bare (0001)-oriented cobalt surface, surface Co atom (bonded to 9 Co, and to Ga of the adsorbate; 0.2 Å above the adsorbate-free surface's top heavy atom; one of 3 alike) beside intact adsorbed GaEt3, adsorbed at an areal density of 1.19/nm² | r²SCAN ΔSCF on r²SCAN+rVV10 geometries (remark: its lab check passed, but had no case like this; its calibration, in a metal, may not carry over; at best metastable, as a reacted form is lower; about the mean of a spin-split line) | Co 2p3/2 core-level binding energy relative to E_F (calibrated against one experimental peak): 778.30 eV
(111)-oriented CoSi₂ with a bare surface ending in the atomic planes Si, Co, Si, surface Co atom (bonded to 7 Si, and to Zr of the adsorbate; 0.6 Å below the adsorbate-free surface's top heavy atom; one of 3 alike) beside intact adsorbed ZrCp(NMe2)3, adsorbed at an areal density of 0.91/nm² | r²SCAN ΔSCF on r²SCAN+rVV10 geometries (remark: its lab check passed, but had no case like this; partly dissociated, with a bond stretched by over 18%; its calibration, in a metal, may not carry over) | Co 2p3/2 core-level binding energy relative to E_F (calibrated against one experimental peak): 778.37 eV